Simulation summary

When AlH(CH3)2 on Al/Ni-terminated NiAl(110) with preadsorbed Cp (3.7 nm⁻²) (A = 1.64 nm²) is calculated with RPBE//rev-vdW-DF2 (remark: the same calculation in rev-vdW-DF2 missed its lab check on clean surfaces; the layer rearranges into a higher form than its reference, and a lower one may exist; the clean surface's cell may differ in width), the weakening of adsorption relative to the clean surface (positive if weaker) is 0.80 eV.
We ran r²SCAN on an As dangling bond (backed by two Ga and one As) with O in place of the As near the interface of Al2O3 on As-terminated GaAs(001) (1.2 Å into GaAs from its As-terminated (001) underside, which forms interface 2 with Al2O3) (remark: one site in one model; one charge is only metastable; a nearby site is lower; a lower state of another sort isn't counted; includes a wider rearrangement of the stack; the same calculation in HSE06 missed its lab check) and found that its Fermi level position above the GaAs VBM where the stable charge state changes between 0 and -1 is -0.10 eV.
We ran RPBE-D3//r2SCAN+rVV10 on MoO2Cl2 adsorption on AlN(0001) with F coverage of three quarters relative to the top Al atoms (adsorbed without dissociation, 1.00/nm²) (remark: not checked against measurements; the slab has an unscreened polarization field; a bond of the surface opens) and found that its adsorbate binding energy E_b (more negative = stronger binding) is -2.66 eV.
We ran HSE on Y on Ti's site in rutile TiO2 (P42/mnm) (net spin 1 μB at charge 0 and 0 μB at charge -1) (remark: depends on the cell's size; from an extrapolated curve; such values missed their lab check) and found that its relaxation energy in charge state 0, from the equilibrium geometry of charge state -1 is 1.17 eV and its S_HR in charge state 0, from the geometry of charge state -1 is 32.
When the substitutional Ag-P pair (both on Cu sites) in Cu (Fm-3m, #225) (supercell of 108 sites, pair distance 2.68 Å, ideal sites 2.53 Å apart, 4 shared host neighbours) is calculated with r²SCAN (remark: this method missed its lab check on indium's pairs in Cu and Ag), the binding energy E_b (positive values indicate an attractive interaction) is -0.074 eV.
We ran r²SCAN on sphalerite-type AlN with Be and Ti occupying 8.33% and 8.33% of the cation sublattice, respectively (fully relaxed, single Al40Be4Ti4N48 SQS) (remark: not checked against measurements) and found that its unit-cell edge length a is 4.362 Å.
We ran HSE on an O vacancy close to the o-HfO2(100)/a-SiO2 heterointerface (interface 1, depth 0.6 Å into a-SiO2, CN(Hf) = 1, CN(Si) = 1) (remark: one site in one model; this method missed its lab check) and found that its (+2/0) charge transition level above the VBM of orthorhombic HfO2 is 3.45 eV, its E_CBM(orthorhombic HfO2) − ε(+2/0) is 2.58 eV, its +2/0 CTL referenced to the VBM of amorphous SiO2 is 4.00 eV and its thermodynamic transition level (+2/0), energy below the conduction band minimum of amorphous SiO2 is 3.47 eV.
We ran HSE06-D3(BJ)//r2SCAN+rVV10 on the etch step (*Si)2(*SiCl)SiCl + Cl(g) → (*Si)(*SiCl)SiCl2 + *Si• (Cl• breaking the Si-Si back bond; biaxially strained by -2%) on Si(100)-(2×1), with one Cl on each dimer atom (1.14 nm² cell) (remark: not checked against measurements; its electronic state is in doubt; the radical is already chemically bound; without the halogen atom's spin-orbit coupling) and found that its E_ads of the reactant prior to reaction (more negative = stronger binding) is -1.04 eV.
We ran r²SCAN on an In atom (bonded to 5 O; to 6 O without the defect; 2.46 Å from the defect) at an O vacancy (charge 0; the missing O was bonded to 2 In and 1 Ga; nearest metals Ga at 1.6 Å, In at 1.8 Å, In at 2.5 Å, In at 3.3 Å and In at 3.5 Å) in amorphous indium gallium zinc oxide with an atomic ratio of In:Ga:Zn = 4:1:1 (remark: such values missed their lab check, which had only other elements; a learned potential made the glass) and found that its ¹¹⁵In quadrupolar coupling constant C_Q is 316 MHz and its quadrupole asymmetry parameter η is 0.12.
We ran r2SCAN+rVV10 on a-SiO2 with free OH groups (restructured, HCl uptake of 5.5 molecules nm⁻²) (cell area 1.45 nm²) (remark: a rebuilt layer, which a real surface needn't reach; one patch of a glass that a learned potential made) and found that its mean net atomic charge (Bader) of added H with 1 O neighbours is 0.66 e and its mean H-O bond distance for added H coordinated to 1 O is 0.993 Å.
We ran ωB97X-D3(BJ) on the transition state of the gas-phase protolysis Rh(EtCp)(CO)2 + CH3SH → Rh(CH3S)(CO)2 + EtCpH (singlet path; EtCpH: 1-ethylcyclopentadiene) and found that its distance between the H and C atoms of the bond being made is 1.36 Å and its MBO of the forming H–C bond is 0.45.
We ran DD-RSH-CAM on substitutional vanadium on the As site in alpha-As2Te3 (C2/m, #12) (4i lattice site, nearest-neighbour shell of 6 Te atoms, mean separation 2.87 Å) (remark: this method missed its lab check) and found that its most positive stable charge is 0.00 e and its q_min (lowest stable charge state) is -1 e.
When the band of the in-plane vibration of H bonded to three Ru (the 3rd highest in wavenumber of 3 such; 2 modes per cell) at the reacting site after the step SiH2Cl* → SiH2* + Cl* (earlier: SiH2Cl2 dissociates at its bond to Cl) on clean Ru(0001) surface (simulation cell of 1.0 nm²) is calculated with r2SCAN+rVV10 (remark: such values missed their lab check in r2SCAN+rVV10; two H had left the Si atom beforehand, which the equation doesn't show; the product may have lower forms), the harmonic frequency ω of the band's lowest-frequency mode is 766 cm^-1 and the harmonic frequency ω of the band's highest-frequency mode is 772 cm^-1.
We ran HISS on indium interstitial close to the amorphous Al2O3/amorphous InGa3Zn2O8 interface (1.7 Å from interface 1 on the a-InGa3Zn2O8 side, q = +3: 5 O neighbours, q = +1: 3 O + 1 Zn neighbours) (remark: one site in one model; a metastable level in HSE06; the glass itself may hold the carrier; includes a wider rearrangement of the stack; not converged with the cell's size; the same calculation in HSE06 missed its lab check) and found that its +3/+2 CTL referenced to the VBM of amorphous InGa3Zn2O8 is 3.75 eV and its +2/+1 CTL referenced to the VBM of amorphous InGa3Zn2O8 is 2.84 eV.
When W interstitial in a-Al3O3N (in charge state +3, mean value across supercells) is calculated with HSE06 on r2SCAN geometries (remark: not checked against measurements; a learned potential made the glass; an electronic state is unsure), the ΔE‡ for 10 Å migration from the lowest-energy site is 5.02 eV.
We ran rev-vdW-DF2 on SiH3Cl adsorbed on Si-terminated IrSi(011) (axes b < a < c) precovered with 2.5 CH2CHCH2 per nm² (1.57 nm² cell) (remark: this method missed its lab check on clean surfaces) and found that its adsorption energy ΔE_ads (exothermic negative) is -0.31 eV.